[HSE06-D3(BJ)//r2SCAN+rVV10] α-cristobalite SiO2(101) with 4.9 single silanols per nm², reaction O-H* + SiH3Cl → O-SiH3* + HCl (first ligand exchange), 1.63 nm² cell: calculated energy gap of the unreacted thin slab including surface states = 7.75 eV, vacuum-referenced highest occupied level of the unreacted slab = -9.19 eV, slab LUMO energy relative to vacuum before the reaction step = -1.44 eV, calculated E_gap (thin slab, incl. surface states, TS) = 6.35 eV, calculated E_gap (thin slab, incl. surface states, after reaction, any gas product removed) = 7.55 eV, E_HOMO (slab, vs. vacuum, after reaction, any gas product removed) = -8.88 eV
[r2SCAN+rVV10] β-Si3N4(0001) with respective NH2 and NH surface densities of 6.0 and 6.0 nm⁻², reaction Ga-N-H* + TiCl4 → Ga-N-TiCl3* + HCl (next cycle's ligand exchange; following N-H* + GaMe3 → N-GaMe2* + CH4 and then N-GaMe2* + NH3 → N-GaMe(NH2)* + CH4 and then N-GaMe(NH2)* + NH3 → N-Ga(NH2)2* + CH4; the grafted Ga is bonded to one N and one NH2 of the surface), simulation box cross-sectional area: 1.50 nm2: calculated energy gap of the unreacted thin slab including surface states = 3.74 eV, calculated E_gap (thin slab, incl. surface states, after reaction, any gas product removed) = 2.28 eV
[HSE06-D3(BJ)//r2SCAN+rVV10] H-terminated Si(100)-(2×1) (one H per dimer atom), etch step (*Si)2(*SiH)SiH + H2O2(g) → (*Si)(*SiH)SiH(OH) + *Si(OH) (H2O2 breaking the Si-Si back bond; biaxially strained by +2%), simulation box with 1.23 nm² in-plane area (remark: its k-points omit Γ, so the gap may be too wide): calculated E_gap (thin slab, incl. surface states, before reaction) = 2.08 eV, vacuum-aligned HOMO level of the starting slab = -5.67 eV, lowest unoccupied level of the slab relative to the vacuum level before reaction = -3.59 eV, calculated gap between the highest occupied and lowest unoccupied levels of the thin slab, surface states included, after the step and loss of any gaseous product = 2.24 eV, highest occupied eigenvalue of the reacted slab, referenced to the vacuum level, with no gas-phase products present = -5.47 eV, lowest unoccupied energy level of the slab relative to vacuum after the reaction step and removal of any gaseous product = -3.23 eV
[HSE06-D3(BJ)//r2SCAN+rVV10] Ge(100)-(2×1), with one Br on each dimer atom, etch step H(g) → H (on the site's neighbour Ge), with the surface's Ge-Ge parted (the first reaction of H• near the Ge-Ge back bond of (*Ge)2(*GeBr)GeBr), 1.28 nm² cell (remark: its k-points omit Γ, so the gap may be too wide): calculated E_gap (thin slab, incl. surface states, before reaction) = 1.64 eV, vacuum-aligned HOMO level of the starting slab = -6.30 eV, lowest unoccupied level of the slab relative to the vacuum level before reaction = -4.66 eV, calculated HOMO–LUMO gap of the thin slab with the reaction products adsorbed, including surface states = 0.87 eV